| Crystal | Symmetry | Case | Functional | Remark | Result |
|---|---|---|---|---|---|
| MgLu3Rh3Cu2 | Amm2 | +1.6% biaxial strain in the (001) plane | r²SCAN | - | cell parameter a 3.986 Å; b-axis length 12.02 Å; c-axis length 6.819 Å; mass density 10.02 g cm⁻³; mean nearest-neighbor separation 2.666 Å; minimum first-shell distance around Rh 2.579 Å |
| Nd2FeIrO6 | P4/mmm | - | PBEsol | - | density of states N(E) averaged over approximately EF ± 0.2 eV 1.872 states/eV per atom; spin polarization P close to the Fermi level 59.16 %; maximum site-projected spin moment 3.096 μ_B |
| Ce2AgAuSi2 | P3m1 | -4.5% uniaxial strain along [1-100] | PET-OMat-S (machine-learned potential) | doubtful | volume 21.9 Å3/atom |
| Zr3Ni4 | I4/mmm | - | BEEF-vdW | - | density of states N(E) averaged over approximately EF ± 0.2 eV 0.873 states/eV per atom |
| CaC4O4 | I41/amd | - | LAK | doubtful: it includes the strain energy of another functional's geometry | heat of formation -1.32 eV per atom |
| Co3Al4 | I4/mmm | - | r2SCAN+rVV10 | - | magnetization M 0.52 μB/atom |
| Sr2TiPtO6 | I4/m | - | HSE06 | - | heat of formation -2.46 eV per atom |
| RuCo2Ni2Si10 | R3m | +1.2% uniaxial strain along [0001] | PBEsol | - | density of states N(E) averaged over approximately EF ± 0.4 eV 0.268 states/eV per atom; energy relative to the unstrained structure 1.260 meV per atom; stress along the uniaxial loading direction (positive for tension) 2.785 GPa |
| CrMnRh4Al2 | P4/mmm | - | OFR2 | - | density of states N(E) averaged over approximately EF ± 0.2 eV 0.419 states/eV per atom; spin polarization P close to the Fermi level 84.87 %; maximum site-projected spin moment 3.677 μ_B |
| infinite-layer CaCuO2 | - | +3.6% shear strain between [001] and [100] | r²SCAN | - | density of states N(E) averaged over approximately EF ± 0.2 eV 0.173 states/eV per atom; Fermi-surface average of vF 6.796 10⁵ m/s; energy relative to the unstrained structure 1.926 meV per atom; shear stress 1.478 GPa |
| IrWO4 | I41md | -0.8% uniaxial strain along [100] | r²SCAN | - | density of states N(E) averaged over approximately EF ± 0.4 eV 0.438 states/eV per atom; energy relative to the unstrained structure 0.844 meV per atom; stress along the uniaxial loading direction (positive for tension) -2.763 GPa |
| Cs4Rb4ZnHgBi4 | C2/m | at 1 GPa | HSE06 | - | volume 50.6 Å3/atom |
| PuCd3 | Pm-3m | - | PET-OMat-S (machine-learned potential) | not the ground state | bulk modulus 38 GPa |
| Fe3Co2Ni | P-3m1 | - | MACE-MPA-0 (machine-learned potential) | - | lowest q = 0 optical phonon frequency ν_opt (minus sign if imaginary) 129.9 1/cm |
| MnCdAl2 | I4/mmm | - | HSE06 | not the ground state; doubtful; without LO-TO splitting | highest-frequency Γ mode without LO–TO splitting 233 1/cm |
| In2Al5P7 | R3m | - | HSE06 | - | volume 21.9 Å3/atom |